Simulation summary

crystal; space group; system; functional; result
Ir5Rh2Co7; P3m1, No. 156; Pt substituting for Co (Pt_Co) (site 6 of 7), doped with 4.76% platinum; PBEsol; "density of states within about 0.4 eV of the Fermi level 1.217 states/eV per atom; spin polarisation near the Fermi level -7.44 %; net spin moment of the cell 37.78 μB; largest spin moment on one atom 1.805 μB"
Hf2MoIn (1 1 0); P4/mmm, No. 123; d_slab = 4.8 Å; PBEsol; density of states within about 0.2 eV of the Fermi level 1.123 states/eV per atom